Calculated properties

DFT (PBEsol) gives the hcp Cu (11-20) surface (6.4 Å film) (remark: doubtful: it includes the strain energy of another functional's geometry) a surface energy of 2.13 J/m2. In the lab, Cu (Fm-3m) shows a mean surface energy of 1.78 J/m².
r²SCAN+rVV10 gives a neutral Fe antisite on the Al site (Fe$_{Al}$) (14-fold site) in Al$_8$Fe$_4$Th (space group #12) (26-atom cell, from the pure elements) (remark: doubtful: it includes the strain energy of another functional's geometry) a formation energy of 0.59 eV.
DFT (r2SCAN) gives a neutral vacancy on the Mo sublattice (V$_{Mo}$) (next to 6 Mo and 2 Ta) in MoTa (space group #166) (32-atom cell) a density of states within about 0.4 eV of the Fermi level of 0.822 states/eV per atom.
DFT-LDA gives SnTiBa$_2$O$_6$ (space group #225) an elastic Debye temperature of 566.8 K.
r²SCAN+rVV10 gives Mg substituting for Au in LiAuTe (space group Fddd) (1 in 8) (remark: doubtful: it includes the strain energy of another functional's geometry) a substitution energy of -0.98 eV.
DFT-LDA predicts that the GeSi$_4$ (100) surface (space group #12) (16.9 Å film, hydrogen-capped) has a calculated band gap of 0.89 eV. Measurements on Si0.8Ge0.2 (alloy, amorphous) find an optical gap of 1.62 eV (film, hydrogenated (a-Si1-xGex:H), glow discharge).
PBE+D3(BJ) predicts that a neutral H interstitial defect (H$_{i}$) in VSeTe (space group #187) (24-atom cell) has a density of states within about 0.4 eV of the Fermi level of 0.606 states/eV per atom, a spin polarisation near the Fermi level of -20.74 %, a net spin moment of the cell of 3.771 μB and a largest spin moment on one atom of 0.768 μB.
DFT (r2SCAN) gives a neutral vacancy on the Pb sublattice (V$_{Pb}$) in β-PbO (space group #57) (32-atom cell, Pb-rich) (remark: doubtful: it includes the strain energy of another functional's geometry) a formation energy of 3.91 eV.
TPSS gives CdInAlO4 (space group R3m) a calculated band gap of 1.01 eV.
LAK predicts that substitutional Cl on the N site (Cl$_{N}$) in TiN (1 in 16) (remark: doubtful: the k-mesh, or the interpolation on it, may be too coarse) has a density of states within about 0.4 eV of the Fermi level of 0.385 states/eV per atom.
PW91 gives MoHfN$_2$ (space group #187) a density of states within about 0.2 eV of the Fermi level of 0.419 states/eV per atom and a mean Fermi velocity of 4.769 10⁵ m/s.
PBE+D3(BJ) predicts that Hf$_3$SSe$_5$ (space group #8) has a bulk modulus of 36 GPa.
DFT (PBE) gives a film with its surfaces parallel to the (010) planes of W$_2$RuZr$_3$Si$_3$ (about 12 Å thick ({10-10} on the underlying hexagonal axes)) a lattice constant a of 3.478 Å, a lattice constant b of 7.008 Å, a mean distance to the nearest neighbour of 2.595 Å and a height between the outermost atoms of 10.71 Å.
DFT (PBEsol) predicts that NiPt$_3$Si$_4$ (space group #26) has a density of states within about 0.4 eV of the Fermi level of 0.264 states/eV per atom.
DFT (PBEsol) gives the AlGaPSb (11-20) surface (space group #160) (8.2 Å film) a surface energy of 0.61 J/m2.
DFT (PBEsol) predicts that CsBrF (space group I4/mmm) has a calculated band gap of 2.55 eV.
WC gives the (11-20) surface of wurtzite AlAs (space group P63mc) (16.0 Å film) an electron affinity of 3.76 eV. In the lab, AlAs (F-43m) shows an electron affinity of 3.5 eV (approximate value).
DFT-LDA predicts that a substitutional Bi dopant (Bi$_{Te}$) in trigonal Te (space group #154) (1 in 27) (remark: doubtful: it includes the strain energy of another functional's geometry) has a substitution energy of -0.21 eV.
DFT (PBE) predicts that LiBaBi (space group P-6m2) (remark: doubtful: it includes the strain energy of another functional's geometry) has a formation energy of -0.79 eV/atom.
r²SCAN+rVV10 gives Heusler SnCo$_2$V a magnetic moment of 0.75 μB/atom. Experiment gives SnCo2V (Fm-3m) a saturation moment per atom of 0.3 μB (L2_1).
PBE+D3(BJ) predicts that an ultrathin sheet of CuSnO$_2$ (space group #99) (3 layers) (remark: doubtful: the k-mesh, or the interpolation on it, may be too coarse) has a density of states within about 0.2 eV of the Fermi level of 0.363 states/eV per atom.
rigid-ion Morse (force field) predicts that the ZnMgO$_2$ (100) surface (space group #31) (9.9 Å film) has a surface energy of 1.27 J/m2.
DFT-LDA gives a neutral vacancy on the Zr sublattice (V$_{Zr}$) in ZrAs (space group #225) (32-atom cell) a density of states within about 0.4 eV of the Fermi level of 0.436 states/eV per atom.
DFT (r2SCAN) predicts that substitutional Nb on the Zr site (Nb$_{Zr}$) in ZrSe$_2$ (space group #14) (12.5% Nb) has a lattice constant a of 6.442 Å, a lattice constant b of 6.686 Å, a lattice constant c of 6.682 Å, a mean distance from the doped site to its 7 nearest neighbours of 2.703 Å and a change in volume per atom of -0.631 %.